crystal  space group  method  result
CsYS2  R-3m  DFT-HSE06  computed band gap 3.10 eV
Li2Zn3Al  P63/mmc  DFT-r2SCAN  formation energy from the elements -0.18 eV/atom
MgAl2Se2S2  R-3m  r2SCAN+rVV10  mass per unit volume 3.18 g/cm³; decomposition energy ΔEd (compound minus competing phases) 2 meV per atom; crystal binding energy relative to isolated atoms 4.26 eV/atom
NaAgTe  P4/nmm  DFT-PBEsol  fraction of the positive expansion contribution compensated by NTE modes (mode Grüneisen parameter γi < 0) at 300 K, calculated with PBEsol 0.0 %